Within PBEsol, a single Mo adatom on Cu(111) with a quarter monolayer of Cl (remark: not checked against measurements; the adatom is metastable, as it's lower once it enters or rearranges the surface; it may sink or react before it hops; functionals disagree on its spin; the added element's arrangement is assumed) is found to have an adatom migration barrier for hopping in the most favourable direction of 0.347 eV.